Ag4CuZn [C2/m]; r²SCAN; mean Zn-site bond distance (CN = 12): 2.809 angstrom